## CrZn4 (space group I4/m), (110) surface, 4.2 Å film
HSE12s results
work function Φ: 3.98 eV

## WMoIrAg, (001)-oriented film, approximately 10 Å thick, indexed in the ordered unit cell, with Ta on the outermost Mo sites
TM results
work function Φ: 3.98 eV